Calculations on an O atom (neighbours Zn at 1.97 Å (which has 3 O), Zn at 2.06 Å (4 O), In at 2.13 Å (5 O), In at 2.28 Å (5 O); 5.88 Å from the defect) at an O vacancy (charge +1; the missing O was bonded to 2 In, 1 Ga and 1 Zn; nearest metals Ga at 1.9 Å, Zn at 2.4 Å, In at 2.7 Å, In at 2.8 Å and Zn at 3.4 Å) in InGaZnO$_4$ in a low-density amorphous state at 4.75 g/cm³ with r²SCAN (remark: not checked against measurements; a learned potential made the glass; this form is never the stable one in HSE06) yield an A$_{iso}$(¹⁷O) of -54.8 MHz, a smallest-magnitude principal value of the ¹⁷O hyperfine tensor of -39.8 MHz, a ¹⁷O HFC tensor principal value of intermediate magnitude of -39.9 MHz and a ¹⁷O hyperfine coupling A$_{zz}$ (largest-magnitude principal value) of -84.6 MHz.